r2SCAN predicts that Pt$_{7}$Ir (space group Fm-3m) has a DOS at E$_{F}$ with SOC of 1.58 per eV per atom and a spin-orbit-corrected cohesive energy E$_{coh}$ of 5.26 eV/atom.

r2SCAN+U gives Ba3SrCo4O12 (space group Pm) an electron effective mass along the a axis of 13 m_0.

r2SCAN predicts that PtRhHfSc (space group F-43m) has a plasma energy ħω_p of 6.58 eV, an rms band velocity at the Fermi level of 6.58 ×10⁵ m/s and a figure of merit ρ$_{0λ}$ of 7.69 ×10⁻¹⁶ Ω m².

HSE06 predicts that Fe$_{2}$Y$_{2}$O$_{7}$ (space group Fd-3m) has a size of the largest magnetic moment inside any iron atomic sphere of 3.66 Bohr magnetons.